Computed values

When n-type conduction in beta-CdP₂ (space group P4₃2₁2, no. 96) is calculated with HSE06 + spin-orbit coupling, the Seebeck coefficient at 600 K and a carrier concentration of 1e+18 cm⁻³ is -603 μV/K, the Seebeck coefficient at 600 K and a carrier concentration of 1e+19 cm⁻³ is -406 μV/K, the Seebeck coefficient at 600 K and a carrier concentration of 1e+20 cm⁻³ is -213 μV/K and the Seebeck coefficient at 600 K and a carrier concentration of 1e+21 cm⁻³ is -75 μV/K.
When Ba₂Sr₆PdAu (space group Fm3̄m, no. 225) is calculated with r2SCAN, the mean net atomic charge of Sr from Bader analysis is 0.70 e.
When the BiTeBr/PbI₂ vdW heterojunction is calculated with r2SCAN+rVV10 with HSE06 band edges (remark: this method failed a lab check: barrier for holes), the valence band offset ΔE_v (positive if lower in the top layer) is 0.146 eV.
We ran r2SCAN + spin-orbit coupling on marokite (CaMn₂O₄) and found that its Mn orbital moment for magnetization along the a axis is -0.011 Bohr magnetons.